Calculated properties

Calculations on the reaction MoO2Cl2 → MoO2Cl* + Cl* on bare Ir(111) (1.02 nm² cell) with rev-vdW-DF2//r2SCAN+rVV10 (remark: not checked against measurements) yield a reaction energy (from the separated reactants to the adsorbed products) of -1.99 eV.